Simulation summary

compound  symmetry  theory  CIELAB lightness L*  a* value  b*  CIELAB chroma
Ni$_{3}$RhB$_{2}$  C2/m, #12  r2SCAN  76  2  2  3
ScCu$_{4}$ZnAl$_{2}$  R$\bar{3}$m, #166  r2SCAN  78  1  1  1
Sc3CuC4  Immm  r2SCAN  70  5  9  10
La4Mg3Ir2  P2/m  r2SCAN  79  -3  7  7